PBEsol run on Bi1 Sn2 Sr2, slab model of the (110) surface, about 9 Å thick (on the ordered crystal's own axes), with Ge for the outermost Sn finished: WF = 3.0 eV
PBEsol run on monoclinic Pd5 V2 in No. 15, (001)-oriented surface, 10.4 Å film finished: WF = 4.4 eV
TM run on tetragonal Ir2 Mg2 Si1 in No. 127, (100)-oriented surface, 12.2 Å film finished: WF = 4.1 eV
r2SCAN run on cubic Al1 Ir1 Mn2 in No. 216, (110)-oriented surface, 8.3 Å film finished: WF = 4.6 eV
HSE06 run on Mg5TiIr6, (001) film, about 13 Å thick ({110} on the underlying cubic axes), with Cd for the outermost Mg finished: WF = 4.2 eV
r²SCAN+rVV10 run on monoclinic Au1 Ni1 Y1 in No. 14, (001)-oriented surface, 13.7 Å film finished: WF = 3.9 eV
PBEsol run on hexagonal Ba1 Si2 in No. 191, (10-11)-oriented surface, 11.6 Å film finished: WF = 3.2 eV
WC run on W4Ni3 in Cm, (010) surface, 6.6 Å film (remark: doubtful: the cell's symmetry or starting geometry may have kept it from a lower structure) finished: WF = 3.9 eV
HSE12 run on Co2Ni7 in P-31m, (11-20) surface, 8.5 Å film (remark: doubtful: the run may have ended in a false, metastable or unconverged electronic or spin state) finished: WF = 4.0 eV
PBEsol run on tetragonal Ag2 Zr1 in No. 139, (100)-oriented surface, 3.5 Å film finished: WF = 4.1 eV
r2SCAN run on Rh1 Y1 Zn1, slab model of the (10-10) surface, about 12 Å thick (on the ordered crystal's own axes) finished: WF = 3.1 eV
r2SCAN run on trigonal Pd1 Pt2 Sr6 in No. 162, (10-10)-oriented surface, 12.7 Å film finished: WF = 2.7 eV